HSE predicts that I-Cu$_2$WSe$_4$ has a theoretical E$_{gap}$ of 2.0 eV. HSE gives CaBi2O4 (P-1) a theoretical E$_{gap}$ of 3.9 eV. DD-RSH-CAM with spin-orbit coupling predicts that LaMg$_2$NbN$_4$ (P3$_1$21) has a theoretical E$_{gap}$ of 3.8 eV. r2SCANh gives CaCN$_2$ (R$\bar{3}$m) a theoretical E$_{gap}$ of 4.7 eV. r²SCAN gives Ta$_2$MoO$_6$ (P4$_2$/mnm) a theoretical E$_{gap}$ of 0.6 eV. G0W0 with spin-orbit coupling predicts that CaCd$_2$Sb$_2$ (P$\bar{3}$m1) has a theoretical E$_{gap}$ of 0.6 eV. HSE gives CdV$_4$O$_{11}$ (C2/m) a theoretical E$_{gap}$ of 3.6 eV. r²SCAN gives Na2Mg2Zn15 (R-3m) a theoretical E$_{gap}$ of 0.0 eV. HSE06+D3 gives ZrSnO$_3$ (R$\bar{3}$) a theoretical E$_{gap}$ of 2.8 eV. r²SCAN gives Ba$_2$HfO$_4$ (I4/mmm) a theoretical E$_{gap}$ of 3.8 eV. GGA-PBEsol gives ZrTi (Pmma) a theoretical E$_{gap}$ of 0.0 eV. r2SCAN+U predicts that BiVO$_4$ (P2$_1$/c) has a theoretical E$_{gap}$ of 2.9 eV.